Crystal & Case & Method & Remark & Passivation reaction energy (negative if exothermic) exchanging atoms with black P and Si (Fermi level at mid-gap of Si) [eV] \\
\hline
phosphorus replacing a dangling-bond silicon atom back-bonded to three silicon atoms close to the Si(001)–HfSiO$_4$ interface & in the silicon layer, 0.6 Å away from interface 2 with HfSiO$_4$, bottom (001) face & HISS & one site in one model; not checked against measurements & -1.45 \\